{"compound": "low-density non-crystalline InGaZnO4 (mass density 4.75 g/cm³)", "system": "In atom (bonded to 4 O; 3.61 Å from the defect) at interstitial H (charge -1; as H on metal; nearest metals Ga at 1.7 Å, Zn at 1.7 Å, Zn at 3.4 Å, In at 3.6 Å and Zn at 3.6 Å)", "method": "r2SCAN", "remark": "such values missed their lab check, which had only other elements; a learned potential made the glass; usually not the lowest form at this charge", "¹¹⁵In quadrupolar coupling constant C_Q [MHz]": 373, "asymmetry parameter of the nuclear quadrupole interaction": 0.10}